Computed values

When a neutral O vacancy (site 1 of 3) in FeTeO3F [P21/c] (48-atom cell, from the pure elements) is calculated with r²SCAN+rVV10 (remark: not the ground state; doubtful: it includes the strain energy of another functional's geometry), the formation energy is 3.5 eV.
When a neutral Cr interstitial in CsMnCrF6 [P312] (27-atom cell) is calculated with vdW-DF-C09, the calculated widest gap near the Fermi level is 0.678 eV and the calculated gap between filled and empty levels is 0.678 eV.
When the (110) surface plane of Pb7S5Se2 [P-1] (thickness t = 8.2 Å) is calculated with LAK, the calculated smallest direct gap is 1.611 eV.
When a freestanding sheet of bismuth diselenide [C2/m] (3L) is calculated with LAK, the electron affinity is 3.7 eV.
When ordered Ta0.25Nb0.75S2 [R-3m] is calculated with rVV10, the formation energy is -1.1 eV per atom.
When HfV6Sn6 [P6/mmm] is calculated with HSE06 (remark: doubtful: it includes the strain energy of another functional's geometry), the formation energy is -0.3 eV per atom.
We ran HSE06 on carbon on the oxygen site (site 3 of 4) in monoclinic lanthanum orthotantalate (with 6.25% carbon) and found that its lattice constant a is 7.626 Å, its lattice constant b is 5.518 Å, its lattice constant c is 8.053 Å, its mean distance from the doped site to its 2 nearest neighbours is 2.154 Å and its change in volume per atom is 1.679 %.
When cobalt on the nickel site in Li2NiIn [F-43m] (with 25% cobalt) is calculated with WC, the density of states within about 0.4 eV of the Fermi level is 0.550 states/eV per atom, the spin polarisation near the Fermi level is -11.32 %, the net spin moment of the cell is 0.797 μB and the largest spin moment on one atom is 1.006 μB.
We ran LDA on germanium on the silicon site in Sc3SiC [Pm-3m] (substitution level 1/7) (remark: doubtful: it includes the strain energy of another functional's geometry) and found that its substitution energy is -0.3 eV.
When the (100) surface plane of In2GaP2Sb [I-4m2] (thickness t = 6.3 Å) is calculated with HSE06, the ionization energy is 4.9 eV.
When Te substituting for Br in K3F2Br [Immm] (1 in 5) is calculated with HSE06 (remark: doubtful: two programs disagree under PBEsol), the largest spin moment on one atom is 0.758 μB.
When a (11-20) thin film of NaAcTe2 (t_film ≈ 9 Å, surface ∥ parent {110}_cubic) is calculated with PBEsol, the electron affinity is 2.9 eV.
We ran SevenNet-l3i5 (machine-learned potential) on SrSnF6 [Fm-3m] and found that its formation energy is -3.1 eV per atom.
When the (11-20) surface plane of ordered Ba0.5Ca0.5S [P63/mmc] (thickness t = 6.2 Å) is calculated with PBEsol, the surface energy is 0.7 J/m².
We ran HSE06+D3(BJ) on a sheet of SnTeS4 [Pmn21] (2 layers) and found that its ionization energy is 6.3 eV.
We ran PBEsol on BaInBi [P3m1] and found that its electron effective mass is 0.31 electron masses.
When the (101) surface plane of ordered SrMg0.8Zn0.2 [P4/mmm] (thickness t = 11.9 Å) is calculated with BEEF-vdW (remark: doubtful: it includes the strain energy of another functional's geometry), the surface energy is 0.6 J/m².
We ran r2SCAN on cadmium on the aluminum site in CsCl-type PdAl (substitution level 1/16) and found that its density of states within about 0.4 eV of the Fermi level is 0.313 states/eV per atom.
We ran r²SCAN+D3(BJ) on Bi substituting for Po (6-fold site) in RaPo3 [P4/mbm] (1 in 24) (remark: doubtful: it includes the strain energy of another functional's geometry) and found that its substitution energy is 1.1 eV.
We ran HSE06 on Sr3Lu4O9 [R3] and found that its calculated widest gap near the Fermi level is 4.993 eV and its calculated gap between filled and empty levels is 4.993 eV.
We ran vdW-DF-cx on chlorine on the oxygen site (site 3 of 3) in Ba4AgAuO6 [Cmcm] (substitution level 1/12) (remark: doubtful: it includes the strain energy of another functional's geometry) and found that its substitution energy is 1.5 eV.
We ran vdW-DF-C09 on the (110) surface plane of β-sodium tetrahydridoborate [P42/nmc] (thickness t = 9.0 Å) and found that its electron affinity is 0.4 eV.
We ran PBEsol on the (110) surface plane of PdNi3 [P4/mmm] (thickness t = 7.3 Å) and found that its magnetic moment is 0.6 μB per atom.
When the (110) surface of Ir3ZnGa2 [P4/mmm] (4.3 Å film) is calculated with HSE06, the calculated band gap is 0.0 eV.